Ag2MnO6Si2 in Fdd2, No. 43 | PBE+U | lattice constant a: 7.868 Å | lattice constant b: 21.95 Å | lattice constant c: 7.387 Å
ordered GaTe0.5Se0.5 in R3m, No. 160, under 1 GPa | MACE-MPA-0+D3(BJ) (machine-learned potential) (remark: without LO-TO splitting) | top optical phonon: 273 cm-1